Calculated properties

Crystal & Space group & System & Theory & Remark & Isotropic ¹¹⁵In hyperfine coupling a [MHz] & Axial ¹¹⁵In hyperfine coupling b (A∥ = a + 2b) [MHz] \\
\hline
bixbyite indium sesquioxide & Ia-3 & N_O–Si_In pair, charge +3, spin 1/2, on the In site with 6 O at a mean 2.19 Å, about C1 symmetry, nucleus: In with 5 O at 2.09 to 2.31 Å, 3.56 Å from the atom with the most spin & DD-PBE0 on HSE06 geometries & the isotropic part lacks core polarization & -16.5 & -0.14 \\